DFT-LDA run on PtAg2Au3 (P4mm) finished: density of states at the Fermi level = 0.346 states/eV per atom
GGA-PBEsol run on PtNiGeSi (P21) finished: density of states at the Fermi level = 0.387 states/eV per atom
GGA-PBEsol run on LaPrCF (R3m) finished: density of states at the Fermi level = 2.486 states/eV per atom, mean Fermi velocity = 0.928 10⁵ m/s, spin polarisation near the Fermi level = 83.99 %, largest spin moment on one atom = 1.809 μB
GGA-PBEsol run on ScCd4 (I4/m), -3% uniaxial strain parallel to [001] finished: density of states at the Fermi level = 0.571 states/eV per atom, energy relative to the unstrained cell = 4.836 meV/atom, uniaxial stress, positive in tension = -2.220 GPa
GGA-PBE run on Mn3Cu3Sn2 (P-6m2) finished: density of states at the Fermi level = 0.827 states/eV per atom, spin polarisation near the Fermi level = -54.31 %, largest spin moment on one atom = 2.656 μB
rVV10 run on WVS2Te2 (P3m1) finished: density of states at the Fermi level = 0.305 states/eV per atom, spin polarisation near the Fermi level = -54.26 %, largest spin moment on one atom = 0.647 μB
GGA-PBE run on ScNbC2 (R-3m) finished: density of states at the Fermi level = 0.155 states/eV per atom, mean Fermi velocity = 5.569 10⁵ m/s
GGA-PBEsol run on Sr2RuSnO6 (I4/m) finished: density of states at the Fermi level = 0.634 states/eV per atom, spin polarisation near the Fermi level = -100 %, largest spin moment on one atom = 1.376 μB
WC run on Sn2Si2Ge3C (Fmm2) finished: density of states at the Fermi level = 0.016 states/eV per atom
vdW-DF2 run on AuBiO2 (P4mm) finished: density of states at the Fermi level = 0.133 states/eV per atom
SCAN run on Mn2FeCo (P4/mmm), -1% uniaxial strain parallel to [001] finished: density of states at the Fermi level = 0.453 states/eV per atom, mean Fermi velocity = 3.539 10⁵ m/s, spin polarisation near the Fermi level = 68.95 %, largest spin moment on one atom = 2.971 μB
GGA-PBE run on PtNiGe2 (Pmn21), +3% uniaxial strain along [001] finished: density of states at the Fermi level = 0.379 states/eV per atom, energy relative to the unstrained cell = 4.424 meV/atom, uniaxial stress, positive in tension = 3.055 GPa
optB88-vdW run on Ni2AgSn (Fm-3m), under biaxial strain of +2.4% in the (111) plane, other dimensions fixed finished: density of states at the Fermi level = 0.614 states/eV per atom, mean Fermi velocity = 5.888 10⁵ m/s
GGA-PBEsol run on nickel monosulfide (Fm-3m), -1% biaxial strain parallel to (001) (remark: doubtful: the result may have an error that comes from the set-up or the analysis) finished: density of states at the Fermi level = 0.627 states/eV per atom
DFT-LDA run on tantalum(IV) sulfide, 2D form finished: density of states at the Fermi level = 0.485 states/eV per atom
rev-vdW-DF2 run on Cr2MoCN2 (Amm2), P = 6 GPa finished: density of states at the Fermi level = 0.567 states/eV per atom
rev-vdW-DF2 run on WNbS2Te2 (P3m1), uniaxial ε_[11-20] = -3%, ε⊥ = 0 finished: density of states at the Fermi level = 0.904 states/eV per atom, energy relative to the unstrained cell = 9.656 meV/atom, uniaxial stress, positive in tension = -4.452 GPa
rev-vdW-DF2 run on CuPH4 (Cmmm) finished: density of states at the Fermi level = 0.142 states/eV per atom
GGA-PBE run on MgCoNi2C (P4/mmm) finished: density of states at the Fermi level = 0.667 states/eV per atom
r2SCAN+SOC run on C15 MgZn2 finished: density of states at the Fermi level = 0.213 states/eV per atom
revTPSS run on niobium metal finished: density of states at the Fermi level = 1.518 states/eV per atom, mean Fermi velocity = 5.845 10⁵ m/s
GGA-PBE run on Fe2CoNi (P4/mmm), -0.75% uniaxial strain parallel to [100] finished: density of states at the Fermi level = 1.083 states/eV per atom, mean Fermi velocity = 3.086 10⁵ m/s, spin polarisation near the Fermi level = -40.96 %, largest spin moment on one atom = 2.547 μB
DFT-LDA run on Mn2AsBr (P3m1), P = 2 GPa (remark: doubtful: it relaxed to a cell whose proportions differ from the given one's by over 8%) finished: density of states at the Fermi level = 0.878 states/eV per atom, mean Fermi velocity = 1.435 10⁵ m/s, largest spin moment on one atom = 3.196 μB
TPSS run on HfCoPtSi2 (I-4m2) finished: density of states at the Fermi level = 0.540 states/eV per atom